First-principles data

- WMoSe4 in P-6m2, +2% biaxial strain in the (0001) plane: GFN1-xTB (tight binding) (remark: doubtful: it relaxed to a cell whose proportions differ from the given one's by over 8%) min. optical phonon freq. at Γ (imag. as negative) 18.10 1/cm
- YAlN2 in P3m1: MACE-MPA-0 (machine-learned potential) min. optical phonon freq. at Γ (imag. as negative) 70.23 1/cm
- fluorite-type CoSi2 in Fm-3m, +1% uniaxial strain along [111]: PET-OMat-S (machine-learned potential) min. optical phonon freq. at Γ (imag. as negative) 309.2 1/cm
- AlInO$_3$ in P6$_3$/mmc, #194: DFT (PBEsol) min. optical phonon freq. at Γ (imag. as negative) 91.03 1/cm, mean high-frequency relative permittivity 3.954, n$_∞$ (orientational average) 1.988, birefringence Δn (n$_e$ − n$_o$) -0.051
- Cs$_4$SnS$_4$ in P-43m, #215, under biaxial strain of +2.4% in the (001) plane: DFT (PBEsol) min. optical phonon freq. at Γ (imag. as negative) 24.38 1/cm, mean high-frequency relative permittivity 3.773, n$_∞$ (orientational average) 1.942, birefringence Δn (n$_e$ − n$_o$) 0.029
- Ga2AlAs2Sb in P3m1, +1.5% uniaxial strain along [11-20]: DFT (PBEsol) min. optical phonon freq. at Γ (imag. as negative) 45.32 1/cm
- Pb$_2$HfZrO$_6$ in P4/mmm, #123: r2SCAN meta-GGA min. optical phonon freq. at Γ (imag. as negative) -127.1 1/cm
- FeTe, sheet: SevenNet-0 (machine-learned potential) min. optical phonon freq. at Γ (imag. as negative) 68.08 1/cm
- TiHfCN in P4/mmm, #123, [001] axis strained uniaxially by +1.6%: PET-OMAD-S (machine-learned potential) min. optical phonon freq. at Γ (imag. as negative) 214.9 1/cm
- SrPbSn$_2$O$_6$ in Amm2, #38: MACE-MPA-0 (machine-learned potential) min. optical phonon freq. at Γ (imag. as negative) 56.75 1/cm
- BaSi2 in P4132, on the lattice of SrSi2: DFT (PBEsol) min. optical phonon freq. at Γ (imag. as negative) 60.74 1/cm
- NaLaAsI in P4/mmm, #123: DFT (PBE) min. optical phonon freq. at Γ (imag. as negative) 21.42 1/cm
- InGaPSb in R3m: DFT (PBE) min. optical phonon freq. at Γ (imag. as negative) 49.07 1/cm
- CaAgAs in P-62m, +1.6% biaxial strain in the (0001) plane: r2SCAN meta-GGA min. optical phonon freq. at Γ (imag. as negative) 67.85 1/cm
- ScIn$_2$GaN$_4$ in P3m1, #156: r2SCAN meta-GGA min. optical phonon freq. at Γ (imag. as negative) 69.64 1/cm
- GeSiC$_2$ in R3m, #160: SevenNet-0 (machine-learned potential) min. optical phonon freq. at Γ (imag. as negative) 200.8 1/cm
- cubic strontium fluoride in Fm-3m, #225: DFT (PBE) min. optical phonon freq. at Γ (imag. as negative) 195.5 1/cm
- zinc(II) oxide, (0001) plane strained biaxially by +3%, remaining dimensions unchanged: DFT (PBEsol) min. optical phonon freq. at Γ (imag. as negative) 95.80 1/cm
- TiMo$_3$ in R-3m, #166: DFT (PBEsol) min. optical phonon freq. at Γ (imag. as negative) 183.4 1/cm
- HgBeS$_2$ in P3m1, #156: PET-OMat-S (machine-learned potential) min. optical phonon freq. at Γ (imag. as negative) 63.96 1/cm
- TaNbN$_2$ in P3m1, #156: PET-MAD-S 1.6 (machine-learned potential) min. optical phonon freq. at Γ (imag. as negative) 107.8 1/cm
- antimony(III) telluride, sheet, strained -1.5% along both in-plane axes: DFT-LDA min. optical phonon freq. at Γ (imag. as negative) 49.45 1/cm
- wurtzite aluminum arsenide, in the unit cell of GaAs: DFT (PBE) min. optical phonon freq. at Γ (imag. as negative) 71.65 1/cm
- Sn2GeSi in P3m1: DFT-LDA min. optical phonon freq. at Γ (imag. as negative) 45.31 1/cm
- SnBrI, sheet, in the unit cell of PbBrI: DFT (PBEsol) min. optical phonon freq. at Γ (imag. as negative) 59.98 1/cm
- SnTi2N2O in I4mm: MACE-MPA-0 (machine-learned potential) min. optical phonon freq. at Γ (imag. as negative) -40.23 1/cm
- lanthanum lutetium oxide in P3m1, #156, [11-20] axis strained uniaxially by +1.5%: PET-OMat-S (machine-learned potential) min. optical phonon freq. at Γ (imag. as negative) 92.21 1/cm
- InGaP$_2$ in P3m1, #156, (0001) plane strained biaxially by -4.5%, remaining dimensions unchanged: DFT (PBEsol) min. optical phonon freq. at Γ (imag. as negative) 35.69 1/cm
- Al$_2$PAs in P-4m2, #115: DFT (PBEsol) min. optical phonon freq. at Γ (imag. as negative) 83.61 1/cm
- AuCu$_3$Sn$_4$ in C2/m, #12: PET-OMAD-S (machine-learned potential) min. optical phonon freq. at Γ (imag. as negative) 50.66 1/cm
- Cd2PbSSe2 in I-4m2: SevenNet-l3i5 (machine-learned potential) min. optical phonon freq. at Γ (imag. as negative) 24.74 1/cm
- Al2Cu in P-3m1: revPBE min. optical phonon freq. at Γ (imag. as negative) 151.6 1/cm